Calculated properties

At the DFT (r2SCAN) level, monoclinic Sc3SiSe2 (C2/m) (spin-orbit: if heavy) shows an electrical resistivity of a square nanowire 8 nm wide at 300 K (r2SCAN, with any SOC correction) of 44.2 μΩ-cm.